Relaxed structures from a DFT study of B on Si's site next to S on C's site in SiC (P63mc); 4H polytype, on the hexagonal site of C and the hexagonal site of Si

They can include metastable forms, forms that only their symmetry keeps from distorting, and reference structures, such as a clean host or a free molecule. Many lattices were held, and may come from another functional. Learned potentials proposed many of the starting structures, and made any amorphous part.

A supercell with the defect (1 B, 79 C, 1 S and 79 Si atoms, net moment 1 μB), relaxed in HSE06:
160
Lattice="-6.1558 10.6622 0 7.6948 -2.6655 -10.0772 -12.3116 -5.3311 0" pbc="T T T"
Si -0.005 -5.327 -10.071
Si 1.536 -2.648 -10.076
Si 4.623 -2.642 -10.075
Si -3.074 -0.01 -10.072
Si 0.016 -0.007 -10.07
Si 1.558 2.654 -10.07
Si 0.009 5.333 -10.072
Si -1.267 2.506 -9.965
Si -4.805 2.557 -10.001
Si -3.08 5.571 -9.992
C -6.153 -5.33 -8.195
C -3.076 -5.334 -8.194
C -7.691 -2.668 -8.192
C -4.613 -2.666 -8.194
C -1.536 -2.666 -8.193
C 1.541 -2.663 -8.186
C 4.623 -2.661 -8.185
C -9.234 -0.001 -8.188
C -6.157 -0.007 -8.186
C -3.075 -0.001 -8.185
C 0.007 -0.01 -8.183
C 3.081 -0.001 -8.187
C -10.774 2.663 -8.192
C -7.698 2.664 -8.187
C -4.627 2.659 -8.167
C 1.553 2.667 -8.181
C -6.155 5.332 -8.185
C -3.075 5.339 -8.162
C -0.001 5.328 -8.185
C -1.534 2.663 -8.149
Si -4.618 -6.222 -7.566
Si -6.153 -3.555 -7.566
Si -3.075 -3.556 -7.568
Si -0.001 -3.547 -7.557
Si -7.699 -0.897 -7.557
Si -4.617 -0.895 -7.555
Si -1.53 -0.896 -7.559
Si 1.539 -0.891 -7.551
Si 4.623 -0.885 -7.557
Si -9.24 1.774 -7.559
Si 0.024 1.764 -7.56
Si 3.083 1.775 -7.555
Si -7.7 4.444 -7.556
Si -4.621 4.444 -7.552
Si 1.543 4.438 -7.556
Si -0.002 7.11 -7.556
Si -6.176 1.762 -7.541
Si -3.08 1.77 -7.547
Si -1.537 4.444 -7.543
Si -3.074 7.13 -7.548
C -7.69 -6.218 -5.66
C -9.233 -3.557 -5.66
C -6.158 -3.555 -5.676
C -3.079 -3.556 -5.678
C -10.777 -0.891 -5.66
C -7.699 -0.893 -5.662
C -4.621 -0.896 -5.66
C -1.541 -0.891 -5.663
C 1.542 -0.89 -5.657
C -12.315 1.775 -5.662
C -9.239 1.774 -5.663
C -6.165 1.771 -5.654
C -3.084 1.771 -5.659
C 0.002 1.771 -5.66
C -10.774 4.438 -5.677
C -7.702 4.442 -5.661
C -4.622 4.44 -5.662
C -1.542 4.441 -5.657
C -6.157 7.107 -5.662
C -3.079 7.111 -5.656
Si -9.228 -5.332 -5.038
Si -6.145 -5.326 -5.042
Si -7.693 -2.67 -5.043
Si -4.618 -2.68 -5.042
Si -1.543 -2.667 -5.046
Si -9.236 -0.002 -5.039
Si -6.158 -0.009 -5.036
Si -3.081 -0.008 -5.038
Si 0.001 -0.003 -5.039
Si -13.848 2.671 -5.038
Si -10.776 2.667 -5.045
Si -7.703 2.667 -5.036
Si -4.621 2.663 -5.039
Si -1.539 2.66 -5.041
Si 1.54 2.663 -5.039
Si -9.246 5.336 -5.043
Si -6.164 5.331 -5.039
Si -3.081 5.332 -5.038
Si -0.001 5.331 -5.037
Si -4.619 7.998 -5.036
C -4.617 -2.783 -3.152
C -10.773 2.665 -3.153
C -4.619 2.665 -3.153
C -1.542 2.659 -3.151
C -6.177 5.332 -3.15
C -3.082 5.336 -3.151
C -12.206 5.391 -3.151
C -9.335 5.389 -3.154
C -7.694 7.998 -3.154
C -9.21 -5.329 -3.147
C -10.769 -2.665 -3.149
C -7.694 -2.666 -3.15
C -12.313 0 -3.149
C -9.232 0.001 -3.148
C -6.149 -0.016 -3.148
C -3.087 -0.021 -3.149
C 0.006 -0.002 -3.149
C -13.837 2.685 -3.148
C -7.705 2.679 -3.148
C -4.616 7.998 -3.147
B -10.769 6.221 -2.828
Si -10.762 -4.442 -2.523
Si -7.648 -4.44 -2.538
Si -12.311 -1.779 -2.522
Si -9.229 -1.776 -2.52
Si -6.135 -1.814 -2.537
Si -3.097 -1.816 -2.537
Si -13.847 0.898 -2.523
Si -10.771 0.892 -2.521
Si -7.693 0.89 -2.518
Si -4.616 0.885 -2.522
Si -1.54 0.879 -2.522
Si -15.384 3.558 -2.522
Si -12.287 3.593 -2.538
Si -9.256 3.59 -2.537
Si -6.158 3.556 -2.521
Si -3.078 3.555 -2.522
Si -7.738 6.223 -2.539
Si -4.626 6.221 -2.519
Si -6.157 8.884 -2.521
S -10.744 6.215 -0.739
C -10.781 -4.441 -0.627
C -12.307 -1.775 -0.627
C -9.229 -1.777 -0.624
C -6.173 -1.758 -0.628
C -13.848 0.88 -0.627
C -10.768 0.889 -0.625
C -7.688 0.889 -0.623
C -4.615 0.892 -0.626
C -1.534 0.894 -0.627
C -12.32 3.532 -0.625
C -9.228 3.518 -0.634
C -6.144 3.549 -0.627
C -15.393 3.552 -0.623
C -3.073 3.553 -0.627
C -13.875 6.222 -0.626
C -7.659 6.231 -0.633
C -4.605 6.216 -0.625
C -9.215 8.906 -0.626
C -6.156 8.884 -0.624
Si -13.847 -2.663 -0.004
Si -10.772 -2.664 -0.004
Si -12.306 -0.003 -0.004
Si -9.23 0.003 -0.001
Si -0.004 -0.002 -0.004
Si -13.868 2.642 -0.001
Si -4.61 2.665 -0.002
Si -15.418 5.326 -0.001
Si -3.074 5.325 -0.004
Si -4.622 7.99 0
